Calculated properties

Q: What does LDA give for Sn₇Ge₃Si₂ [P3m1]?
A: The formation energy is 0.09 eV/atom.